Computed values

When Am(CN2)Cl in P21/m is calculated with DFT (r2SCAN), the calculated band gap is 0.16 eV. We ran hybrid DFT (HSE06) on Cs2K2B10O17 in C2/c and found that its calculated band gap is 6.35 eV. When Pa2ClF8 in C2/m is calculated with hybrid DFT (HSE06), the calculated band gap is 0.00 eV. We ran hybrid DFT (HSE06) on SrIrF5 in C2/c and found that its calculated band gap is 2.93 eV. We ran hybrid DFT (HSE06) on Cu3MgNi4O12 in Im-3 and found that its calculated band gap is 0.00 eV. When U2(C2O4)F6·2H2O in C2/c is calculated with hybrid DFT (HSE06), the calculated band gap is 3.48 eV. When MnTiS4 in P2/m is calculated with r2SCAN+rVV10, the calculated band gap is 0.19 eV. We ran hybrid DFT (HSE06) on Rb2Mg(TeO3)2 in R-3m and found that its calculated band gap is 5.13 eV. We ran DFT (r2SCAN) on Hf2ON2 in P1 and found that its calculated band gap is 2.46 eV. When Ba6Ga5N in R-3c is calculated with DFT (r2SCAN), the calculated band gap is 0.00 eV. We ran DFT (r2SCAN) on Co10GaB3 in Fm-3m and found that its calculated band gap is 0.00 eV. When wolframite-type ScTaO4 in P2/c is calculated with GW (G0W0 from r2SCAN), the calculated band gap is 6.35 eV. We ran hybrid DFT (HSE06) on CsBaMg2F7 in P4/mmm and found that its calculated band gap is 8.40 eV. When Eu3Bi2S4F4 in I4/mmm is calculated with hybrid DFT (HSE06), the calculated band gap is 0.00 eV. When Rb5AuCl4 in I4/mmm is calculated with hybrid DFT (HSE06), the calculated band gap is 3.36 eV. When C8H21NO3Se in P-1 is calculated with hybrid DFT (HSE06), the calculated band gap is 6.08 eV.